| Crystal | Symmetry | Case | lab value | Theory | ΔH<sub>f</sub> [eV/atom] |
|---|---|---|---|---|---|
| CaGeSeO<sub>6</sub> | No. 188 | - | - | DFT-r2SCAN | -1.73 |
| Re<sub>6</sub>RuOs | No. 25 | - | - | DFT-r2SCAN | -0.06 |
| BeAl2C2 | I-42d | - | - | DFT-r2SCAN | -0.24 |
| Ta4CN4 | I4/m | - | - | DFT-r2SCAN | -1.08 |
| PtVB<sub>5</sub>P<sub>6</sub>O<sub>26</sub> | No. 3 | - | - | DFT-r2SCAN | -2.32 |
| ZrI<sub>2</sub> | No. 194 | - | ZrI2 (phase not stated): formation enthalpy -259 kJ/mol (298 K) | DFT-r2SCAN | -1.01 |
| LiCo4GaO8 | R-3m | - | - | r2SCAN+U | -1.54 |
| Lu<sub>2</sub>GeO<sub>5</sub> | No. 58 | - | - | r2SCANh | -3.10 |
| NbC<sub>7</sub> | No. 215 | - | - | DFT-r2SCAN | 1.39 |
| Cu<sub>2</sub>BC<sub>4</sub>NI<sub>2</sub> | No. 5 | - | - | r2SCAN+rVV10 | -0.14 |
| CdInGaGeN<sub>4</sub> | No. 7 | - | - | r2SCANh | -0.23 |
| ordered Sr<sub>0.5</sub>Ca<sub>0.5</sub>NbO<sub>3</sub> | No. 31 | - | - | DFT-r2SCAN | -3.06 |
| V<sub>3</sub>RhN | No. 221 | - | - | DFT-r2SCAN | -0.76 |
| TiNi | No. 227 | spin-unpolarized | TiNi (CsCl type, Pm-3m): formation enthalpy -15.9 kcal/mol, or -0.345 eV/atom (298 K) | DFT-r2SCAN | -0.33 |
| SmPd4Ag5 | P4/mmm | - | - | DFT-r2SCAN | -0.36 |
| Ag<sub>2</sub>MgSnTe<sub>4</sub> | No. 121 | - | - | DFT-r2SCAN | -0.38 |